With HISS, we obtain for the (B_C–H_i) defect complex in 4H-SiC (at the k site of C, total magnetic moment 1 μ_B for q = -1 and 0 μ_B for q = -2) (remark: one charge is never the lowest (negative U); the pair isn't bound at some charges) a mass-weighted displacement ΔQ between charge states -1 and -2 of 1.67 amu^½ Å and a peak atomic displacement for the -1/-2 charge-state pair of 0.87 Å.
Calculations on C on O's site next to interstitial Cu in α-quartz SiO2 (P3221) (net spin 1 μB at charge -2 and 0 μB at charge -3, in a metastable form at charge -3) with HISS (remark: one charge is never the lowest (negative U); an unsure charge correction) yield a mass-weighted displacement ΔQ between charge states -2 and -3 of 5.90 amu^½ Å and a peak atomic displacement for the -2/-3 charge-state pair of 0.53 Å.